Computed values

When the reaction Hf(MeCp)2Me(OMe) → Hf(MeCp)2Me* + OMe* (Hf(MeCp)2Me(OMe) = methoxo(methyl)bis(methylcyclopentadienyl)hafnium) on pristine TiN(100) (1.16 nm² cell) is calculated with RPBE//r2SCAN+rVV10 (remark: r2SCAN+rVV10 missed its lab check on barriers), the activation barrier (from the adsorbed state) is 1.68 eV and the transition-state energy (relative to the separated reactants) is 2.72 eV.
We ran CCSD(T)//PBE0-D3(BJ) on the gas-phase reaction InMe2(NHMe) → InMe2 + NHMe (remark: not checked against measurements) and found that its bond dissociation enthalpy at 298 K is 292.9 kJ/mol.
When atomic F adsorbed on α-cristobalite SiO2(101) with 4.9 NH2 per nm² (coverage 0.61 per nm²) is calculated with RPBE-D3//r2SCAN+rVV10 (remark: not checked against measurements; the surface is metastable, as it has a lower form; at best metastable, as a reacted form is lower in r2SCAN+rVV10), the adsorption energy (negative if bound) is -1.58 eV and the adsorption energy (against half a free F2 molecule) is -0.60 eV.
When bis(2,4-dimethylpentadienyl)ruthenium adsorbed on bare C54-TiSi2(001) (1.57 nm² cell, gas at 10 Pa) is calculated with transition-state theory on r2SCAN+rVV10 (remark: not checked against measurements; crowded by its periodic images; includes a rearrangement of the surface; the adsorbed molecule has a nearly broken bond; the slab has a lower form), the log10 of the equilibrium fractional coverage by the intact molecule, ignoring reactions (250 °C) is 0.0.
We ran DFT (LDA) on rutile TiO2 codoped with 1 Al_Ti and 1 Ta_Ti per 8 f.u. (lowest arrangement found, (101) film clamped to the lattice of MoO2, space group P1, the ideal rutile cell's axes) (remark: the same calculation in PBEsol on the r2SCAN+rVV10 structure missed its lab check; for one orientation of the dopants) and found that its optical permittivity along a is 5.88, its optical permittivity along b is 6.10 and its optical permittivity along c is 7.40.
When a surface Al atom (bonded to 3 O, and to C of the adsorbate; 0.4 Å above the adsorbate-free surface's top heavy atom) beside intact adsorbed hexafluorobutadiene on bare α-Al2O3(0001) (coverage 0.73 per nm²) is calculated with r2SCAN ΔSCF on r2SCAN+rVV10 geometries (remark: its lab check passed, but had no case like this; its calibration, in a metal, may not carry over), the core-level Al 2p3/2 binding energy (from the vacuum level of the adsorbate-free surface, calibrated to one measured line) is 77.63 eV.
We ran HSE06 on r2SCAN geometries on a Zn atom (bonded to 5 O; 3.98 Å from the defect) at an O vacancy holding one H (charge -1; as H on metal; the missing O was bonded to 3 In and 1 Ga; nearest metals Ga at 1.6 Å, In at 1.7 Å, In at 2.3 Å, In at 2.5 Å and Ga at 3.7 Å) in a-InGaZnO (In:Ga:Zn = 3:2:1) (remark: such values missed their lab check; a learned potential made the glass; it may ionize in a larger cell; metals trap two of the electrons, and in HSE06 such forms are almost never as stable as charge +1) and found that its quadrupole coupling C_Q of ⁶⁷Zn is -25.0 MHz.
We ran r2SCAN+rVV10 on SiMe3(NHSiMe3) adsorbed on β-Si3N4(0001) with 6.0 OH and 6.0 NH per nm² (coverage 0.67 per nm², intact) (remark: the surface is metastable, as it has a lower form) and found that its deformation energy of the surface is 0.18 eV, its deformation energy of the adsorbate is 0.09 eV, its interaction energy of the deformed adsorbate and surface is -1.13 eV and its nonlocal dispersion term of the adsorption energy is -0.50 eV.